First-principles data

We ran r2SCAN on substitutional Bi on the Ge site (5-fold site) in Fe2Ge3 (P-4c2) (substituted fraction x = 1/24) (remark: doubtful: the cells may be in different spin or electronic states, so their differences needn't come from the stated change) and found that its substitutional energy is -0.15 eV. When Mn substituting for Pb in PbSe2 (I4/mcm) (1 in 8) is calculated with PBEsol, the substitutional energy is 0.95 eV. We ran r2SCAN+rVV10 on Y3AlC3 (Pmma) and found that its DOS within ~0.4 eV of EF is 0.288 states/eV per atom. We ran r2SCAN on a neutral Zn vacancy (site 4 of 4) in Cd2Zn4S5Se (Cm) (supercell size: 36 atoms) and found that its calculated widest DOS gap near the Fermi level EF is 1.536 eV and its calculated electronic gap between occupied and empty levels is 0.000 eV. We ran r2SCAN on the Co4Pt3(100) surface (I4/mmm) (5.3 Å thick film) (remark: doubtful: the cells may differ in a second way, such as a distortion that only some of them made, so their differences needn't come from the stated change) and found that its slab thickness d between the centres of the outermost atoms is 4.360 Å. When TeSe3O8 (Pm) is calculated with HSE06+D3 (remark: doubtful: two programs disagree under rev-vdW-DF2), the calculated band gap is 4.79 eV. When a neutral Pt vacancy in Sc4Pt2AuAg (R-3m) (32-atom cell) is calculated with r2SCAN, the DOS within ~0.4 eV of EF is 0.691 states/eV per atom. We ran LDA on a neutral Mg-on-Ti antisite (site 3 of 3) in MgTi5Ni6 (C2/m) (supercell size: 24 atoms) and found that its DOS within ~0.4 eV of EF is 0.932 states/eV per atom. When a neutral Ti vacancy (site 5 of 5) in Ti7WCu8 (Amm2) (32-atom cell, from the pure elements) is calculated with OFR2 (remark: doubtful: it includes the strain energy of another functional's geometry), the defect formation enthalpy ΔHf is 2.76 eV. When substitutional Cd on the In site in SrIr2In2 (I4/mmm) (substituted fraction x = 1/10) is calculated with r2SCAN, the a-axis lattice constant is 4.491 Å, the c-axis lattice parameter is 11.12 Å, the mean dopant–neighbour distance over the 4 closest atoms is 2.784 Å and the change in average atomic volume is -0.133 %. We ran PBEsol on substitutional vanadium on the Ti site (next to 8 Ru) in Ti3Nb2Ru6Al (Pmm2) (substituted fraction x = 1/6) (remark: doubtful: the average over energy may be far from the value at the Fermi level itself, and can even change the other way) and found that its DOS within ~0.4 eV of EF is 0.683 states/eV per atom. When Y2Pt6Si (R-3m) is calculated with PBEsol, the bulk modulus K is 191 GPa. We ran rMS-RPBEl on substitutional Ga on the Fe site in Fe2Al3Si (Fd-3m) (substituted fraction x = 1/8) (remark: doubtful: it includes the strain energy of another functional's geometry) and found that its substitutional energy is 1.61 eV. We ran HSE06 on a neutral Hf vacancy (site 3 of 3) in Hf3W3C4Si2 (P3m1) (supercell size: 48 atoms) (remark: doubtful: the cells may differ in a second way, such as a distortion that only some of them made, so their differences needn't come from the stated change) and found that its DOS within ~0.4 eV of EF is 0.314 states/eV per atom. When AuSn2Sb (R-3m) is calculated with r2SCAN, the a-axis lattice constant is 4.219 Å, the c-axis lattice parameter is 20.06 Å, the ρ_calc is 8.960 g/cc, the mean NN distance is 2.908 Å and the shortest interatomic distance is 2.859 Å. When a nanosheet of Ag2HfCl6 (P-31m) (1-layer) is calculated with LDA, the ionization potential (IP) is 7.07 eV.